Simulation summary

At the DFT-r2SCAN level, BeAl2S4 (#121) shows a phononic thermal conductivity κph parallel to the crystallographic a axis at 300 K from the BTE at the r2SCAN level of 26.91 W/m-K, a κ_lat,b (300 K, BTE, r2SCAN) of 26.91 W/m-K, a r2SCAN BTE lattice thermal conductivity along c at 300 K of 28.38 W/m-K, a phonon MFP at 50% of cumulative κL at 300 K from the Boltzmann transport equation with r2SCAN of 129.9 nm, a r2SCAN-BTE orientationally averaged lattice thermal conductivity at 300 K in the isotopically pure limit of 27.76 W/m-K and a 4ph scattering rate Γ_4ph normalised by the total rate for heat-carrying modes at 300 K (BTE with r2SCAN force constants) of 4.8 %. At the DFT-r2SCAN level, CaFeO3 (#62) (remark: the magnetic order is undecided) shows a μ_0M_s of 0.86 T, a Fermi-level spin polarization magnitude of 2 % and an energy by which FM order is favored over the best competing order of 1 meV per magnetic atom. According to DFT-r2SCAN, a (100)-oriented Er3AlC surface (#221) has a specific surface energy of 1.3 J/m². According to DFT-r2SCAN, Y2Pt2In (#127) has a cell volume per atom of 22 Å³/atom.